{"compound": "Bi in Si(001) in the presence of Br (Δμ = −0.1 eV)", "method": "r2SCAN meta-GGA", "surface free energy γs [J m-2]": 0.403, "chemical potential for surface clearing [eV]": -1.07, "distance in μ from phase coexistence [eV]": 0.96, "energy of the segregated relative to the unsegregated state [eV]": -1.94}
{"compound": "As incorporated in Ge(001) at ε = +1% under Sb exposure with Δμ(Sb) = −0.05 eV", "method": "LDA", "surface free energy γs [J m-2]": 0.431, "mean surface stress τ [N/m]": 0.364, "distance in μ from phase coexistence [eV]": 0.63, "energy of the segregated relative to the unsegregated state [eV]": -0.546}
{"compound": "Ge in Si(001) under Br at Δμ = −0.58 eV", "method": "r²SCAN", "surface free energy γs [J m-2]": 0.925, "chemical potential for surface clearing [eV]": -1.08, "mean surface stress τ [N/m]": 0.0298, "distance in μ from phase coexistence [eV]": 0.48, "energy of the segregated relative to the unsegregated state [eV]": -0.0407}